Calculated properties

According to r²SCAN, the thallium bromide TlBr3 [#166] has an electronic permittivity of 6.53.
At the DD-r2SCANH with spin-orbit coupling level, BaNbO2N [P4mm] shows an excess of the least direct gap over the band gap by DD-r2SCANH of 0.38 eV.
At the r2SCAN+D4 level, Ge2AsP [Pnma] shows an exfoliation energy of 14.4 meV/Å².
According to r2SCAN, with polar phonons by Feynman's polaron, NaZnP [P4/nmm] has a mass of the electrons' large polaron of 0.305 mₑ.
At the r²SCAN level, Heusler Pd2MnSn shows a formation energy of -0.53 eV per atom.
According to r²SCAN, HgPb5Sn2 [P4/mmm] has a net magnetic moment of 0.00 μB per atom.
According to GGA-PBEsol, the calcium lead fluoride Ca2Pb7F18 [#136] has a static dielectric constant of 21.6.
According to r²SCAN, α-B2O3 [#152] has an electronic permittivity of 2.69, a lowest optical vibration at Γ of 123 cm⁻¹ and a highest vibration at Γ, with the longitudinal shift of 1592 cm⁻¹.
According to GGA-PBE, the niobium chromium phosphide NbCrP [#62] has a density of 7.14 g/cm³, an energy above competing phases of -54 meV/atom, a cohesive energy of 5.61 eV/atom and a states at Fermi level of 0.84 per eV per atom.
At the r²SCAN level, Pa2HfIn4 [P4/mbm] (remark: the magnetic order is undecided) shows a largest atomic moment of 0.41 μB, a magnetisation of 0.00 T, a size of the spin polarisation at Fermi level of 0.0 % and a lead of parallel spins over the best other order of -3 meV per magnetic atom.
According to HSE, thortveitite-type Mg2As2O7 [#12] has a net magnetic moment of 0.00 μB per atom.
According to Boltzmann equation in r2SCAN, with Mg's mass set to 65.4, the magnesium vanadium nitride Mg2VN3 [#36] (temperature: 300, grain: 20, mass of: Mg, mass: 65.4) has a share of the lattice thermal conductivity that is tunnelling between modes at 300 K by the Boltzmann equation in r2SCAN, with one element's mass changed of 1 %, a share of the heat-carrying phonons' scattering that is by four-phonon collisions at 300 K by the Boltzmann equation in r2SCAN, with one element's mass changed of 4 %, a free path beyond which half of the heat is carried at 300 K by the Boltzmann equation in r2SCAN, with one element's mass changed of 125.3 nm, a lattice thermal conductivity along a at 300 K by the Boltzmann equation in r2SCAN, with one element's mass changed of 19.48 W/(m K), a lattice thermal conductivity along b at 300 K by the Boltzmann equation in r2SCAN, with one element's mass changed of 22.12 W/(m K) and a lattice thermal conductivity along c at 300 K by the Boltzmann equation in r2SCAN, with one element's mass changed of 21.82 W/(m K).
According to r²SCAN, the lithium lead terbium telluride LiPbTb3Te3 [#221] (temperature: 300) has a Seebeck coefficient without doping at 300 K on which both models of scattering agree of 0 μV/K.
At the r²SCAN level, the zirconium titanium lead nitride Zr3TiPb2N2 [#156] shows a volume of 17.3 Å³ per atom.
At the HSE level, SiH2 [#12] shows a calculated band gap of 3.58 eV.
At the r²SCAN level, the sodium lutetium fluoride NaLuF4 [#14] shows a volume of 15.1 Å³ per atom.
At the r²SCAN level, VCoP [Pnma] shows a formation energy of -0.84 eV per atom.
Experiment gives CsAuO (tetragonal, KAgO type, I-4) a density of 7.26 g/cm³ (directly measured density). According to r²SCAN, CsAuO [I4/mmm] has a density of 7.09 g/cm³, an energy above competing phases of -76 meV/atom and a cohesive energy of 3.26 eV/atom.
At the r²SCAN level, the sodium technetium oxide NaTcO4 [#125] shows a formation energy of -1.65 eV per atom.
According to r²SCAN, LuB2C [#166] has a density of 8.11 g/cm³, an energy above competing phases of 100 meV/atom, a cohesive energy of 6.61 eV/atom and a states at Fermi level of 0.20 per eV per atom.
At the r²SCAN level, TlGaBr2F2 [#123] shows a formation energy of -1.76 eV per atom.
According to r2SCAN+rVV10, Cs2PdCl5 [P4/mmm] has a density of 3.58 g/cm³, a cohesive energy of 3.18 eV/atom and a states at Fermi level of 0.065 per eV per atom.
At the r²SCAN level, Zn3PF3 [#221] shows a net magnetic moment of 0.00 μB per atom.
According to the Bethe-Salpeter equation (on r2SCAN's bands), Ca(OH)2 [P-3m1] has a total oscillator strength of the first bright exciton of 5.45 per nm³, a height of the lowest singlet exciton above the lowest triplet of 193.7 meV, a best-polarised oscillator strength of the first bright exciton of 8.2 per nm³, a binding energy of the lowest singlet exciton by the Bethe-Salpeter equation of 0.941 eV and a height of the first bright exciton above the lowest singlet of 0.000 meV.
According to GGA-PBE, the Na-Pd-Zn compound NaPd2Zn3 [#191] has a formation energy of -0.39 eV per atom.
According to r²SCAN, the Hf-Pd-Au compound HfPdAu2 [#31] has a net magnetic moment of 0.00 μB per atom.
According to r2SCAN+rVV10 with independent particles and HSE06's gap, at long wavelengths, the cadmium indium chloride CdInCl3 [#62] has a long-wave birefringence by independent particles of 0.046 and a long-wave refractive index by independent particles of 2.09.
At the r2SCAN with spin-orbit coupling level, the sodium lead oxide Na2Pb2O3 [#199] shows a Rashba coefficient of the conduction edge in r2SCAN of 1.53 eV Å, a share of the conduction edge's spins on one axis in r2SCAN of 33 %, an overall share of the conduction edge's spins on one axis in r2SCAN of 33 % and a valley splitting of the valence edge in r2SCAN of 0.000 meV.
According to G0W0@r2SCAN, Ge3Se2Br2 [P21] (start: r²SCAN) has a least direct gap by G0W0 from r2SCAN of 1.63 eV and an excess of the least direct gap over the band gap by G0W0 from r2SCAN of 0.00 eV.
At the r²SCAN level, CsTi2(PO3F)2(PO4)F2 [#13] shows a density of 2.92 g/cm³, an energy above competing phases of -2 meV/atom and a cohesive energy of 5.52 eV/atom.
According to r2SCAN+D4, Y2GeTe7 [Pm] has a formation energy of -0.79 eV per atom.
According to G0W0@r2SCAN, RbKCdSiS4 [I-4] (start: r²SCAN) has a least direct gap by G0W0 from r2SCAN of 4.58 eV and an excess of the least direct gap over the band gap by G0W0 from r2SCAN of 0.11 eV.